Computed values

Compound & System & Method & Remark & ¹¹B isotropic HFCC [MHz] & ¹¹B anisotropic hyperfine constant b (A∥ = a + 2b) [MHz] & Boron-11 quadrupole coupling constant (QCC) [MHz] & Voronoi spin population of the atom [electrons] \\
\hline
cubic boron nitride & complex of C on the N site and a H interstitial, charge -1, spin 1/2, about Cs symmetry, nucleus: B with 1 H at 1.39 Å, 2 N at 1.51 Å and 1 C at 1.52 Å, with the most spin & PBEsol on HSE06 geometries & this charge is never the stable one & 38.9 & 27.4 & -1.53 & 0.260 \\